Computed values

When Zr substituting for Sc (Zr_Sc) (site 2 of 2) in orthorhombic In₃Sc₄Mg [Pmma, orthorhombic] (1 in 16) is calculated with rMS-RPBEl (remark: doubtful: it includes the strain energy of another functional's geometry), the substitutional energy is 0.33 eV.
We ran LDA on Sb substituting for Te (Sb_Te) in cubic HgRbCsTe [F-43m, cubic] (1 in 8) (remark: doubtful: it includes the strain energy of another functional's geometry) and found that its substitutional energy is 2.34 eV.
When Se substituting for S (Se_S) in orthorhombic CoAsS [Pmn2₁, orthorhombic] (1 in 8) is calculated with LDA (remark: doubtful: it includes the strain energy of another functional's geometry), the substitutional energy is 0.73 eV.
We ran SevenNet-0 (machine-learned potential) on O substituting for N (O_N) in rhombohedral Sr₄N₂HBr [R-3m, rhombohedral] (1 in 8) and found that its substitutional energy is -4.09 eV.
We ran LDA on Lu substituting for Ti (Lu_Ti) in tetragonal TiPbO₃ (1 in 8) (remark: doubtful: it includes the strain energy of another functional's geometry) and found that its substitutional energy is 1.39 eV.
We ran BEEF-vdW on Zr substituting for Ti (Zr_Ti) in tetragonal MoTi₂ [I4/mmm, tetragonal] (1 in 18) and found that its substitutional energy is 0.19 eV.
When Zr substituting for Cu in B2 PdCu [Pm-3m] (1 in 16) is calculated with PBEsol, the substitutional energy is -2.89 eV.
When Mg substituting for Co (Mg_Co) in tetragonal ZnCoBa₂N [P4/mmm, tetragonal] (1 in 6) is calculated with PET-OMat-S (machine-learned potential), the substitutional energy is 0.39 eV.
When O substituting for N (O_N) in monoclinic ordered In₁.₅Ga₁.₅NAs₂ [Cm, monoclinic] (1 in 6) is calculated with HSE06 (remark: doubtful), the substitutional energy is -1.98 eV.
When Ru substituting for Nb in KNaEuNbO5 [P4/nmm] (1 in 4) is calculated with HSE06 (remark: doubtful: it includes the strain energy of another functional's geometry), the substitutional energy is 8.41 eV.
When Cu substituting for Ag (Cu_Ag) in monoclinic AgRhTe₄ [P2/m, monoclinic] (1 in 4) is calculated with r²SCAN, the substitutional energy is -0.09 eV.
When In substituting for Si (In_Si) (next to 8 Nb and 2 Si) in monoclinic Nb₄TaSi₃ [C2/c, monoclinic] (1 in 12) is calculated with PBEsol, the substitutional energy is 2.93 eV.
We ran r²SCAN on Fe substituting for vanadium (Fe_V) in Cu3Au-type Ir₃V (1 in 8) and found that its substitutional energy is 1.51 eV.
When Sb substituting for P (Sb_P) in monoclinic In₄NPAs₂ [Pm, monoclinic] (1 in 4) is calculated with HSE06, the substitutional energy is 0.88 eV.
We ran MACE-MPA-0 (machine-learned potential) on Lu substituting for Mg (4-fold site) in Mg3BN3 [P4/mmm] (1 in 12) and found that its substitutional energy is -2.28 eV.
We ran SevenNet-l3i5 (machine-learned potential) on Au substituting for Ni (Au_Ni) in tetragonal Ni₂ZrSi₂ [I4/mmm, tetragonal] (1 in 10) and found that its substitutional energy is 1.59 eV.
We ran PBEsol on In substituting for B in CdB2GeO6 [R-3] (1 in 8) and found that its substitutional energy is 4.67 eV.
When Re substituting for Ge (Re_Ge) in tetragonal GeS₂ [P4₂/nmc, tetragonal] (1 in 8) is calculated with PET-OMat-S+D3(BJ) (machine-learned potential), the substitutional energy is 1.17 eV.
We ran MACE-MPA-0+D3(BJ) (machine-learned potential) on Se substituting for Cl (next to 6 Cs) in Cs3Ag2Cl3Br2 [Fmmm] (1 in 9) and found that its substitutional energy is 3.22 eV.
When Zn substituting for Ge (Zn_Ge) in trigonal NbGe₂ [P3₂12, trigonal] (1 in 18) is calculated with r2SCAN+rVV10, the substitutional energy is 0.22 eV.
When La substituting for Y (La_Y) in tetragonal Ga₂Zn₆Y [P4/mmm, tetragonal] (1 in 4) is calculated with r²SCAN (remark: doubtful), the substitutional energy is -0.27 eV.
We ran LDA on W substituting for Zr (W_Zr) in tetragonal ordered Hf₁.₅Zr₀.₅Rh [P4mm, tetragonal] (1 in 4) (remark: doubtful: it includes the strain energy of another functional's geometry) and found that its substitutional energy is 1.09 eV.
When In substituting for Si in SrAg2SiTe4 [I222] (1 in 4) is calculated with PBEsol, the substitutional energy is -0.44 eV.
We ran PET-OMAD-S (machine-learned potential) on Zn substituting for Al (Zn_Al) in tetragonal Al₂Ru₃Nb [P4/mmm, tetragonal] (1 in 8) and found that its substitutional energy is 1.47 eV.
When Ti substituting for Sc (Ti_Sc) in rhombohedral Sc₃C₂ [R-3c, rhombohedral] (1 in 18) is calculated with SevenNet-l3i5 (machine-learned potential), the substitutional energy is -0.45 eV.
We ran PET-OMAD-S (machine-learned potential) on Zn substituting for In (Zn_In) in hexagonal InZrSc [P6₃/mmc, hexagonal] (1 in 12) and found that its substitutional energy is 0.64 eV.
When Br substituting for S (Br_S) (site 6 of 7) in monoclinic CdAg₄Ge₂S₇ [Cc, monoclinic] (1 in 14) is calculated with LDA (remark: doubtful: it includes the strain energy of another functional's geometry), the substitutional energy is 0.39 eV.
We ran HSE06 on Te substituting for S (Te_S) in orthorhombic Zn₃Rb₂S₄ [Ibam, orthorhombic] (1 in 16) and found that its substitutional energy is 0.88 eV.
We ran PBEsol on C substituting for N (C_N) in monoclinic MnN₄H₈Cl₂ [C2/m, monoclinic] (1 in 12) and found that its substitutional energy is 0.62 eV.
We ran LDA on Hf substituting for Zn (Hf_Zn) (site 2 of 2) in 4H-ZnS [P6₃mc, hexagonal] (1 in 16) (remark: doubtful: it includes the strain energy of another functional's geometry) and found that its substitutional energy is 1.86 eV.
When P substituting for S (P_S) (next to 5 Pb and 1 Sn) in monoclinic SnPb₄S₅ [C2/m, monoclinic] (1 in 15) is calculated with r2SCAN+rVV10 (remark: doubtful: it includes the strain energy of another functional's geometry), the substitutional energy is 1.40 eV.
When Ti substituting for In (Ti_In) (site 1 of 2) in InSb-IV [Cmcm, orthorhombic] (1 in 12) is calculated with PBEsol, the substitutional energy is 0.17 eV.